First-principles data

We ran r2SCAN on HgPd4F12 (space group I4/mmm, no. 139) and found that its average Bader volume per Hg atom is 16.6 Å3, its average Bader volume per Pd atom is 13.5 Å3 and its average Bader volume per F atom is 13.9 Å3.
We ran r2SCAN on Sc3Co2Si2 (space group Pbcm) and found that its occupation n_3d per Sc atom is 1.8, its EF-referenced center of mass of the occupied Sc 3d partial DOS is -2.02 eV, its occupation n_3d per Co atom is 8.0, its EF-referenced center of mass of the occupied Co 3d partial DOS is -1.80 eV, its occupation n_3p per Si atom is 3.3 and its EF-referenced center of mass of the occupied Si 3p partial DOS is -3.16 eV.
When Cs3OsH7 (space group Fmm2, no. 42) is calculated with r²SCAN shifted to the HSE06 gap, the refractive index na at 589 nm is 1.91, the refractive index along the b axis at 589 nm is 1.95 and the refractive index along the c axis at 589 nm is 1.91.
We ran r²SCAN+rVV10 on Y3Bi2Te (space group Immm, no. 71) and found that its N_4d(EF) of Y in states/(eV·Y atom) is 0.52, its N_6s(EF) of Bi in states/(eV·Bi atom) is 0.003, its N_6p(EF) of Bi in states/(eV·Bi atom) is 0.087, its N_5s(EF) of Te in states/(eV·Te atom) is 0.003 and its N_5p(EF) of Te in states/(eV·Te atom) is 0.054.
When BaMgPd2In4 (space group Amm2) is calculated with r2SCAN, the reflectance at 450 nm is 57 %, the reflectance at 550 nm is 61 %, the reflectance at 633 nm is 63 % and the reflectance at 650 nm is 64 %.
When Sc5Ni4Ag (space group P4/mmm, no. 123) is calculated with r2SCAN, the formation energy is -0.42 eV atom⁻¹.
When La2PdPtSi4 (space group Amm2) is calculated with r2SCAN, the unscreened Drude plasma energy is 4.41 eV, the lowest of the three principal unscreened plasma energies is 3.24 eV, the lowest-energy plasmon is 15.37 eV, the localised surface plasmon Q factor (−ε1/ε2) for 633 nm light is 0.02, the solar absorptivity of the opaque material is 45 % and the daylight transmittance of a 10 nm film is 30 %.
We ran r²SCAN+rVV10 on C6H5O7PSSn2 (space group P-1, no. 2) and found that its occupation n_5s per Sn atom is 1.7, its DOS-weighted average of E − E_VBM over occupied Sn 5s states is -3.32 eV, its occupation n_5p per Sn atom is 1.1, its DOS-weighted average of E − E_VBM over occupied Sn 5p states is -3.21 eV, its occupation n_1s per H atom is 0.6 and its DOS-weighted average of E − E_VBM over occupied H 1s states is -5.80 eV.